Computed values

According to MACE-MPA-0 (machine-learned potential), Ba1 Ge2 O6 Pb1 (P4/mmm) has an elastic stiffness coefficient c$_{44}$ of 131.2 GPa.
At the PET-OMat-S (machine-learned potential) level, Cd1 Cu2 O3 (I$\bar{4}$m2) shows an elastic stiffness coefficient c$_{44}$ of 30.13 GPa.
According to Stillinger-Weber (force field), Cd1 Hg1 Se2 (P$\bar{4}$m2) has an elastic stiffness coefficient c$_{44}$ of 28.74 GPa, a Poisson's ratio (Voigt–Reuss–Hill average) of 0.298, a longitudinal sound velocity v$_l$ (polycrystalline) of 3.491 km/s, a polycrystalline transverse sound velocity of 1.874 km/s and a Debye temperature Θ$_D$ from the average sound velocity of 205.3 K.
According to PET-OMat-S (machine-learned potential), Ta2VP3 (P-6) has an elastic stiffness coefficient c$_{44}$ of 62.36 GPa.